dielectric-dependent PBE0 predicts that the Si/amorphous Y₀.₈Zr₀.₂O₁.₆ interface (remark: a learned potential made the glass; this method failed its lab check) has a computed Eg (insulator) of 5.606 eV.
r2SCAN+rVV10 with HSE06 band edges gives the Nb₂CS₂–ML ZrS₂ interface (remark: this method failed a lab check: a barrier's change between two contacts, against spectra) a ΦBn of 0.674 eV and a ΦBp of 1.312 eV.